Calculated properties

Ti5Si3 in P63/mcm, randomly located silicon vacancy defects (V_Si), defect site fraction 6.2/100 overall, 17% on Si sites, FM initial guess, static ions, mean over x, y and z, σ = σ_↑ + σ_↓ | LDA + Kubo-Greenwood on PBEsol geometries (remark: spin mixing could raise it; may be somewhat high, as the method gives the perfect crystal a resistivity too; the host has few or slow carriers, so it may be off severalfold; relaxed without spin) | residual resistivity ρ_0: 140 micro-ohm cm | concentration-normalised residual resistivity of the defects: 22 μΩ cm per % of sites
tetragonal Hf0.5Zr0.5O2:Sc,P (P42/nmc, 3.12% Sc and 3.12% P relative to all cations), fully relaxed Hf15Zr15ScPO64 supercell, one special quasi-random structure | GGA-PBEsol (remark: the same calculation in r2SCAN+rVV10 missed its lab check) | relative energy with respect to the ferroelectric Pca2_1 phase: -17.7 meV per formula unit